First-principles data

r2SCAN ΔSCF on r2SCAN+rVV10 geometries gives an N atom (bonded to 2 C and Hf; one of 3 alike) of intact adsorbed Hf(NEtMe)4 on α-cristobalite-type SiO₂(101) with a surface fluorine concentration of 4.9 × 10¹⁸ atoms m⁻² (adsorption density 0.61 nm⁻²) (remark: not checked against measurements) a N 1s binding energy shift vs. N bound to 2 C and Hf in gaseous TEMAH of 0.61 eV, a N 1s binding energy shift excluding final-state screening, with respect to N bonded to 2 C and Hf in gas-phase TEMAHf of 1.15 eV and a screening part of the N 1s CLS (ref. N bonded to 2 C and Hf in TEMAH gas) of -0.54 eV. PBEsol on rescaled r2SCAN geometries predicts that an O interstitial defect (Oᵢ) in W₂C (P-31m, #162) (most favorable position, O surrounded by 4 W and 3 C atoms, with respect to O in gaseous O₂) (remark: not checked against measurements) has a solution energy E_sol excluding zero-point energy of -0.31 eV and a solution energy with zero-point vibrational energy (ZPVE) evaluated at the r2SCAN level of -0.26 eV. r2SCAN+rVV10 predicts that a top Al atom (originally bonded to 5 F) carrying 2 NH3 on amorphous AlF₃ (in-plane supercell area: 1.39 nm2) (remark: one site of one small amorphous model) has a Bader charge of the Al atom of 2.61 e, a Q_Bader(ligands, total) of 0.11 e, an outward displacement Δz of the aluminum atom of 0.06 Å, a smallest bond length linking the aluminum atom to the surface of 1.76 Å and a number of bonds still linking the Al atom to the surface of 3. optB88-vdW//rev-vdW-DF2 gives the reaction chd* → cyclo[CH2CHCHCHCHCH]* + H* on Ru(0001) precovered with 1.9 (MeCp) per nm² (1.59 nm² cell, chd: 1,3-cyclohexadiene) (remark: the same calculation in rev-vdW-DF2 missed its lab check on clean surfaces' barriers; the clean surface's cell may differ in width) a change in transition-state energy from the clean surface, with both energies relative to the gas of 0.51 eV. RPBE predicts that In2O3 (Ia-3) (bixbyite-type structure, in shear on (011) along [1-11], other stresses relaxed) has a true (Cauchy) shear stress when sheared by 21% of 9.69 GPa, a true (Cauchy) shear stress when sheared by 22% of 9.74 GPa and a true (Cauchy) shear stress when sheared by 24.5% of 9.49 GPa. r2SCAN with a full core hole gives an O atom (neighbours Zn at 1.91 Å (which has 4 O), In at 2.06 Å (5 O), In at 2.14 Å (4 O); 3.15 Å from the defect) at an O vacancy (charge 0; the missing O was bonded to 1 In and 3 Zn; nearest metals In at 1.4 Å, Zn at 1.9 Å, Zn at 2.0 Å, Zn at 2.2 Å and Zn at 3.2 Å) in amorphous phase of In-Ga-Zn-O with 2:1:3 cation stoichiometry (remark: such values missed their lab check; a learned potential made the glass) an oxygen K-edge absorption threshold shift ΔE relative to the same atom in the absence of the defect of -0.67 eV and a defect-induced shift of the same atom's O K-edge absorption centroid of 0.00 eV. rev-vdW-DF2 gives an ordered monolayer of the carboxylic acid C5H10O2 (R-COOH → RCOO* + ½ H2, R = butyl) on bare TiC(100) (4.29 molecules per nm², 2 per cell) (remark: this kind of calculation missed its lab check; such tilts were far too large) a mean θ_tilt (tail axis to surface normal) of 50 deg. rev-vdW-DF2//r2SCAN+rVV10 gives the reaction Mg(C5H5)2(g) + H* → MgC5H5* + C5H6(g) (exchange with a surface group; the molecule's C atom bonds to the surface group's H atom, and the rest of the molecule stays on the surface) at a surface N atom on hydrogen-covered InN(000-1) (θ_H = 0.75 ML, cell area 1.30 nm²) (remark: not checked against measurements) a pre-reaction adsorption energy, negative when bound of -0.94 eV, an energy of reaction between isolated reactants and isolated products of 0.12 eV, an E_rxn with the gaseous product still adsorbed, relative to the separated reactants of 0.22 eV and an E_des of the gaseous product of -0.10 eV. r2SCAN+rVV10//rev-vdW-DF2 predicts that the dissociation of adsorbed HCOOH into CHOH* and O* on Rh(111) bearing 1.3 hexafluoroacetylacetonate per nm² (1.57 nm² cell, hfac: hexafluoroacetylacetonate) (remark: not checked against measurements; the slab's lower magnetic state isn't used) has a Δ_rE for separately adsorbed species of 0.10 eV. PBE0-D3(BJ)/SMD//B3LYP-D4 predicts that H₃PO₄-mediated Si–O bond scission in the SiO₂ model cluster SiF₃-OSi(OH)₃ in water (1 M etchant, 2 more waters treated explicitly, associative channel) (remark: this method missed its lab check; a lower path may exist) has an activation free energy at 25 °C (largest rise from the reactants or any earlier minimum) of 52.4 kJ/mol and a log10 of the reaction rate per bond in 1/s from the Eyring equation at 25 °C with 1 M etchant of 3.6. LAK on r2SCAN geometries gives an O atom (bonded to 2 In and 1 Ga at 1.84 to 2.33 Å) in amorphous phase of In-Ga-Zn-O with 1:4:1 cation stoichiometry (defect-free, melt-quenched sample 5) (remark: such values missed their lab check; a learned potential made the glass) a ¹⁷O quadrupole coupling C_Q (eQV_zz/h) of 4.41 MHz. RPBE gives Ag/Cu(100) (single adatom, 1.5% biaxial compression) (remark: the same calculation in r2SCAN+rVV10 missed its lab check on metal adatoms) a ΔE_ads from the free atom (negative = exothermic) of -1.889 eV. HSE06-D3(BJ)//r2SCAN+rVV10 predicts that the etch step *Ga + *AsH2 + HBr(g) → *Ga-Br + AsH3(g) (HBr turning AsH2 into AsH3; once the site has reacted with 2 HBr) on adsorbate-free GaAs(110) (lateral cell size: 1.35 nm²) (remark: its k-points omit Γ, so the gap may be too wide) has a vacuum-referenced energy of the slab's lowest unoccupied state after reaction and desorption of any volatile product of -4.30 eV. HSE06 on r2SCAN geometries gives an O atom (bonded to 2 Ga and 1 Zn; 2.99 Å from the defect) at interstitial H (charge -1; as H on metal; nearest metals Ga at 1.6 Å, Ga at 2.7 Å, Ga at 2.9 Å, Zn at 3.2 Å and Zn at 3.4 Å) in amorphous phase of In-Ga-Zn-O with 1:2:1 cation stoichiometry (remark: such values missed their lab check; a learned potential made the glass; usually not the lowest form at this charge) a ¹⁷O quadrupole coupling C_Q (eQV_zz/h) of 4.37 MHz. LC-ωPBE-D3(BJ)/SMD//B3LYP-D4 gives acid hydrolysis of the Hf–N bond by aqueous H₃O⁺ in the HfF₃-NH₂ cluster model of an oxidized hafnium nitride surface (3 additional explicit water molecules, 1 M etchant, hydrolysis) (remark: this method missed its lab check; the change with temperature is unreliable; the metal has fewer neighbors than in many solids, so may react far more easily than its film; the metal may hold too few waters; ωB97M-V's barriers on metals are below measured ones) a log10 of the reaction rate per bond in 1/s from the Eyring equation at 80 °C with 1 M etchant of 5.7 and a log10 of the reaction rate per bond in 1/s from the Eyring equation at 160 °C with 1 M etchant of 7.2. HSE06 gives the N-Al pair (Nᵢ–Al_Ga) in GaN (minimum-energy configuration at every charge state) (remark: not checked against measurements) a min eig(P_ij), elastic dipole tensor, q = -1, E_F − E_VBM = 0 (positive for expansion) of 5.8 eV, an intermediate principal double-force moment of the defect (elastic dipole, positive = expansive), charge -1, Fermi level at the top of the valence band of 10.0 eV and a maximum principal elastic dipole, charge -1, E_F − E_VBM = 0 (positive for expansion) of 18.5 eV.